Calculated properties

We ran B3LYP on TiAlBi5Si5O21 in P1 and found that its magnetic moment is 0.00 μB/atom. When InGa3(BO3)4 in R32 is calculated with r²SCAN+rVV10, the magnetic moment is 0.00 μB/atom.